Computed values

According to r2SCAN+rVV10, cesium praseodymium sulfide (CsPrS2) (R-3m) has a ρ of 4.46 g/cm^3 and a formation energy with respect to competing phases of -137 meV/atom.
At the r2SCAN+U level, Mn5SiO12 (Cmmm) shows a ρ of 5.08 g/cm^3.